Calculated properties

In experiments on ZrO2 (tetragonal, P42/nmc), the smallest direct gap is 5.87 eV (film, nanostructure, 5 nm layers in Al2O3 nanolaminate, Al2O3 absorption subtracted, optical transmission and reflection). According to PBEsol, the (100) surface of tetragonal zirconia (t_film = 3.6 Å) has a calculated smallest direct gap of 3.603 eV.
According to LDA, Cd_Li in lithium chloride (space group Immm, #71) (1-in-27 doping, with +1.5% equibiaxial strain parallel to (110)) has a total magnetization of the cell of 0.966 μ_B and a largest atomic spin magnetic moment of 0.329 μ_B.
At the r²SCAN+SOC level, La_Th in ThWB4 (space group Cmmm, #65) (1-in-4 replacement) shows an electronic DOS in a window of about ±0.4 eV centered on the Fermi energy of 0.273 states/eV per atom.
According to PBE, Br substituting for Te in BaCd2CTe (space group P3m1) (1 in 6) has an a of 4.360 Å, a unit cell dimension c of 8.118 Å, an average distance from the impurity site to the 7 nearest atoms of 3.403 Å and a relative change in volume per atom of 0.439 %.
According to SevenNet-l3i5 (machine-learned potential), As_i^{0} in In2SbAs (space group P-4m2, #115) (32-atom supercell, referenced to the pure elements) has an energy of formation of 1.50 eV.
At the r2SCAN level, the (10-10) surface of wurtzite gallium antimonide (t_film = 7.6 Å) shows a surface energy γ of 0.47 J/m^2.
Measurements on Fe (γ, Fm-3m) find an ordered moment of 0.7 μB (for Fe, neutron diffraction). According to PBE, iron (space group I4/mmm, #139) has an electronic DOS in a window of about ±0.4 eV centered on the Fermi energy of 1.256 states/eV per atom and a largest atomic spin magnetic moment of 1.538 μ_B.
Experiment gives GaN (wurtzite, P63mc) an electron affinity of 4.2 eV. At the PBE level, the (110) surface of beta-gallium nitride (t_film = 9.6 Å) shows an EA of 4.30 eV.
According to PBEsol, Pd3PtGe2Si2 (space group Cm) has an electronic DOS in a window of about ±0.4 eV centered on the Fermi energy of 0.262 states/eV per atom.
At the PBE0@PBE level, the (11-20) surface of MgZnSSe (space group P3m1) (6.0 Å film) shows a calculated E_gap of 4.48 eV.
At the PBEsol level, a neutral In vacancy in Cu3In2GaSe6 (space group P-4m2) (24-atom cell) shows a mean radial displacement of the defect's first coordination shell (positive outward) of -0.194 Å and a maximum host-atom displacement of 0.213 Å.
At the r2SCAN level, the (11-20) surface of Pb5S4Se (space group R-3m, #166) (t_film = 8.6 Å) (remark: doubtful: it includes the strain energy of another functional's geometry) shows a surface energy γ of 0.32 J/m^2.
At the PBEsol level, V_Al^{0} (site 3 of 3) in TiWAl6 (space group Cmmm, #65) (32-atom simulation cell) shows an electronic DOS in a window of about ±0.4 eV centered on the Fermi energy of 0.362 states/eV per atom.
According to PBE, N_C in HfTaC2 (space group R-3m, #166) (25% N doping) has an electronic DOS in a window of about ±0.4 eV centered on the Fermi energy of 0.290 states/eV per atom.
According to optB88-vdW, HgZn3S4 (space group Pm, #6) (+2% in-plane biaxial strain, (010)-oriented (hexagonal parent {11-20})) has a calculated maximum gap around the Fermi energy of 0.955 eV and a calculated ε(lowest unoccupied) − ε(highest occupied) of 0.955 eV.
At the r²SCAN+D3(BJ) level, a freestanding sheet of W2SSe3 (space group Pmc2_1, #26) (number of layers: 1) shows a ⟨dNN⟩ of 2.468 Å, a thickness between the outermost atoms of 3.384 Å, an a of 3.269 Å and a unit-cell parameter b of 5.658 Å.